Computed values

SiO2(101) (α-cristobalite, single SiOH: 4.9 nm⁻²), surface O atom (bonded to Si, and to Ta of the adsorbate; 0.3 Å below the adsorbate-free surface's top heavy atom) beside the adsorbed product of the step Ta-O-H* + Hf(NMe2)4 → Ta-O-Hf(NMe2)3* + HNMe2 (earlier: TaCl5 binds at O-H and loses Cl as HCl, then H2O replaces the grafted group's Cl with OH, releasing HCl (four times)), surface concentration Γ = 0.61 nm⁻²; HSE06 ΔSCF on r2SCAN+rVV10 geometries (remark: its lab check passed, but had no case like this; the product may have lower forms); oxygen 1s ionisation energy referred to the adsorbate-free surface's vacuum level after calibration against a single measured line: 536.69 eV; binding energy offset of the oxygen 1s photoemission peak from the substrate's own peak: -1.26 eV
surface-hydroxylated (0001) α-Al2O3 (areal density of bridging OH = 15.3 nm⁻²), surface O atom (bonded to 2 Al, and to Al of the adsorbate; level with the adsorbate-free surface's top heavy atom; one of 2 alike) beside the adsorbed product of the step O-H* + O-AlMeCl* → (O)2AlCl* + CH4 (earlier: AlMe2Cl monomer binds at O-H and loses Me as CH4), surface concentration Γ = 0.73 nm⁻²; HSE06 ΔSCF on r2SCAN+rVV10 geometries (remark: its lab check passed, but had no case like this; the product may have lower forms); oxygen 1s ionisation energy referred to the adsorbate-free surface's vacuum level after calibration against a single measured line: 534.15 eV; binding energy offset of the oxygen 1s photoemission peak from the substrate's own peak: -0.01 eV
OH-terminated amorphous HfO2 (6.7 OH nm⁻²), surface O atom (bonded to 3 Hf; 3.9 Å below the adsorbate-free surface's top heavy atom) beside intact adsorbed TaCl5, surface concentration Γ = 0.84 nm⁻²; HSE06 ΔSCF on r2SCAN+rVV10 geometries (remark: its lab check passed, but had no case like this; one small patch, and a learned potential made the glass; a bond of the surface opens); oxygen 1s ionisation energy referred to the adsorbate-free surface's vacuum level after calibration against a single measured line: 534.20 eV; binding energy offset of the oxygen 1s photoemission peak from the substrate's own peak: -0.15 eV